crystal  symmetry  theory  calculated smallest valence-to-conduction band separation at the same k-point [eV]  density ρ [g/cm³]
cubic Li₂CuAs  #216  DFT-HSE06  1.37  4.78